RPBE + harmonic transition-state theory on rescaled r2SCAN geometries and vibrations run on WC in P-6m2, O migration by the interstitial mechanism, in the fastest direction, nearly isotropic (remark: not checked against measurements; a lower path may have been missed; most of the impurity would be trapped at vacancies, so a measured diffusivity would be lower) finished: log10 of the diffusivity in m²/s (100 °C) = -42.4, log10 of the diffusivity in m²/s (400 °C) = -25.9, log10 of the diffusivity in m²/s (800 °C) = -18.3, activation energy of diffusion (Arrhenius slope at 400 °C) = 2.75 eV, log10 of the diffusion prefactor D0 in m²/s (400 °C) = -5.3